Simulation summary

At the DFT (PBE) level, an InCl(001) slab in Cmcm, No. 63 (15.8 Å thick) shows an E_vac − E_CBM of 3.33 eV.